Calculated properties

## KNaMg2Si4O10F2 (C2/m)
r²SCAN results
density: 2.90 g/cm³
energy above competing phases: -30 meV/atom
cohesive energy: 5.79 eV/atom

## monoclinic K₃SiTe₃ (#12)
r²SCAN+rVV10 results
density: 3.43 g/cm³
energy above competing phases: -83 meV/atom
cohesive energy: 3.13 eV/atom
observed: density 3.37 g/cm³ (monoclinic, calculated from X-ray cell)

## monoclinic GaAl₂As₃ (#9)
r²SCAN results
density: 4.22 g/cm³
energy above competing phases: 3 meV/atom
cohesive energy: 3.67 eV/atom

## In2Se5 (C2/m)
r²SCAN+rVV10 results
density: 5.44 g/cm³
energy above competing phases: 55 meV/atom
cohesive energy: 3.11 eV/atom

## rhombohedral Hg₅Te₄S (#160)
r²SCAN results
density: 7.67 g/cm³
energy above competing phases: 32 meV/atom
cohesive energy: 1.61 eV/atom
states at Fermi level: 0.02 per eV per atom

## hexagonal Ba₂Au₇In₁₂ (#174)
r²SCAN results
density: 9.95 g/cm³
energy above competing phases: 37 meV/atom
cohesive energy: 3.15 eV/atom
states at Fermi level: 0.39 per eV per atom

## monoclinic Sr₂InAl₃ (#8)
r²SCAN results
density: 3.91 g/cm³
energy above competing phases: 9 meV/atom
cohesive energy: 3.17 eV/atom
states at Fermi level: 0.20 per eV per atom

## rhombohedral Fe₂(SO₄)₃ (#148)
r²SCAN+U results
density: 3.02 g/cm³
energy above competing phases: -156 meV/atom
observed: density 3.1 g/cm³ (rhombohedral, 298 K)